Q: What does HSE06 give for gallium oxide (Ga$_{2}$O$_{3}$) in Pnma (remark: doubtful: two programs disagree under PBEsol)?
A: The lattice parameter c is 15.09 Å.

Task: estimate the SCAN+rVV10 result for alpha-calcium fluoride ((110) plane strained biaxially by +3%).
Answer: hole effective mass (harmonic mean over directions) 2.016 mₑ, E$_{strain}$ 11.87 meV/atom and average in-plane stress (tensile positive) 4.461 GPa

Task: estimate the HSE06 result for SnPb$_{2}$STe$_{2}$ in P-3m1.
Answer: theoretical energy band gap 0.61 eV

Task: estimate the PBEsol result for MnIr$_{2}$Ga in Fm-3m.
Answer: bulk modulus K 257 GPa

Task: estimate the rev-vdW-DF2 result for VW$_{3}$Se$_{8}$ in Pmm2.
Answer: heat of formation -0.58 eV/atom

Q: What does PBEsol give for YSc$_{2}$Te$_{3}$ in P-3m1?
A: The V/N is 25.7 Å3/atom.

Q: What does rev-vdW-DF2 give for PdSe$_{5}$SF$_{2}$ in P1?
A: The heat of formation is -0.47 eV/atom.

Q: What does PET-OMAD-S (machine-learned potential) give for In$_{3}$Al$_{3}$As$_{4}$Sb$_{2}$ in Cm?
A: The lowest zone-centre optic mode frequency (negative when imaginary) is 34.29 cm^-1.

Task: estimate the PBEsol result for CuInSn$_{2}$O$_{6}$ in R3 (+1% uniaxial strain parallel to [11-20]).
Answer: V/N 12.4 Å3/atom

Q: What does HSE06+D3 give for C$_{5}$H$_{4}$O$_{3}$ in P2$_{1}$/c (external pressure of 2 GPa) (remark: doubtful)?
A: The average electron effective mass is 2.45 mₑ.

Task: estimate the r2SCAN result for CoNi$_{3}$SiGe in P3m1 (external pressure of 9 GPa).
Answer: electronic DOS in a window of about ±0.2 eV centered on the Fermi energy 0.533 states/eV per atom

Q: What does r2SCAN+rVV10 give for Th2NAsO in P1?
A: The average electron effective mass is 0.69 mₑ.

Task: estimate the r2SCAN+D4 result for beryllium peroxide (BeO$_{2}$) in Pa-3.
Answer: theoretical energy band gap 4.73 eV

Task: estimate the HISS result for Sr$_{2}$ZrAu$_{3}$Sb$_{4}$ in P-4m2.
Answer: theoretical energy band gap 0.00 eV

Task: estimate the rVV10+SOC result for Ni$_{4}$CuSn in C2/m.
Answer: electronic DOS in a window of about ±0.2 eV centered on the Fermi energy 0.809 states/eV per atom

Task: estimate the PBEsol result for PdAl$_{2}$Br$_{4}$Cl$_{2}$ in I4/mmm (keeping the PdTl$_{2}$Br$_{4}$Cl$_{2}$ lattice).
Answer: electronic DOS in a window of about ±0.2 eV centered on the Fermi energy 0.256 states/eV per atom

Task: estimate the GFN1-xTB (tight binding) result for ordered Ta$_{0.125}$Nb$_{0.875}$ in I4/mmm.
Answer: Voigt–Reuss–Hill shear modulus 42.01 GPa, Hill-averaged Young's modulus 112.0 GPa, elastic modulus C$_{11}$ 172.7 GPa, elastic modulus C$_{12}$ 74.35 GPa, elastic modulus C$_{13}$ 88.85 GPa and elastic modulus C$_{33}$ 157.3 GPa

Q: What does PBEsol+D3 give for C$_{4}$H$_{7}$I$_{2}$NS$_{2}$ in Cc (external pressure of 10 GPa)?
A: The hole effective mass (harmonic mean over directions) is 1.220 mₑ.

Q: What does HSE06 give for ordered AgGe$_{0.5}$Si$_{0.5}$Te$_{2}$ in Fmm2 (-1% uniaxial strain parallel to [001])?
A: The cell parameter a is 8.291 Å, the b-axis length is 9.855 Å, the lattice parameter c is 12.06 Å, the mass per unit volume is 5.575 g/cm^3, the mean distance to the closest neighbouring atom is 2.630 Å and the shortest bond length from Te to its first coordination sphere is 2.490 Å.

Task: estimate the PBEsol result for ordered MnAl$_{0.5}$Ga$_{0.5}$Ge in Imma (nonmagnetic calculation).
Answer: electronic DOS in a window of about ±0.4 eV centered on the Fermi energy 0.991 states/eV per atom and energy relative to the FM-initialized state 179.5 meV per Mn atom

Q: What does r2SCAN give for LaSH in P-6m2?
A: The elastic modulus C$_{13}$ is 32.18 GPa, the elastic modulus C$_{33}$ is 169.7 GPa, the elastic modulus C$_{44}$ is 43.57 GPa, the Voigt-Reuss-Hill Poisson ratio ν$_{VRH}$ is 0.234, the longitudinal wave speed c$_{L}$ in a polycrystal is 5.444 km/s and the polycrystalline transverse sound velocity is 3.207 km/s.

Task: estimate the LDA result for Sc$_{3}$CoAg$_{2}$ in Cmmm (remark: without LO-TO splitting).
Answer: highest phonon wavenumber at q = 0 (without LO–TO splitting) 265 cm^-1

Q: What does SG4 give for Cu$_{6}$PbWTe$_{8}$ in F-43m?
A: The heat of formation is -0.01 eV/atom.

Task: estimate the HSE06 result for PtCo4Ni3 in P3m1.
Answer: electronic DOS in a window of about ±0.2 eV centered on the Fermi energy 0.340 states/eV per atom, spin polarisation in the vicinity of the Fermi level -30.29 % and largest local spin magnetic moment μ$_{spin}$ 2.219 Bohr magnetons

Task: estimate the HSE06+D3 result for ZrSn$_{2}$S$_{6}$ in P-31m (33% unlike-species pairs, P-31m ordering).
Answer: V/N 23.5 Å3/atom

Task: estimate the LDA result for C10H11NTe in P-1 (at 2 GPa).
Answer: theoretical energy band gap 2.48 eV

Q: What does GFN1-xTB (tight binding) give for ordered W$_{0.5}$Mo$_{0.5}$S$_{0.5}$Se$_{1.5}$ in C2/m?
A: The hole effective mass (harmonic mean over directions) is 1.487 mₑ.

Q: What does PBEsol+DMFT give for Cr6AgSe8 in R-3?
A: The largest paramagnetic-state d-shell local moment at long times is 0.384 Bohr magnetons, the largest unscreened (instantaneous) d-shell local moment is 1.983 Bohr magnetons and the mass enhancement m*/m is 1.381.

Q: What does PBEsol give for Fe$_{3}$PtPd$_{2}$Ni$_{2}$ in Amm2?
A: The longest center-to-vertex distance in the Fe coordination polyhedron is 2.746 Å.

Task: estimate the HISS result for MgTaAu$_{6}$ in P4/mmm.
Answer: bulk modulus K 144 GPa

Q: What does HSE06+D3 give for NbSCl$_{2}$ in C2?
A: The V/N is 23.8 Å3/atom.

Q: What does GFN1-xTB (tight binding) give for B$_{4}$P$_{3}$As in R3m (remark: without LO-TO splitting)?
A: The highest phonon wavenumber at q = 0 (without LO–TO splitting) is 774 cm^-1.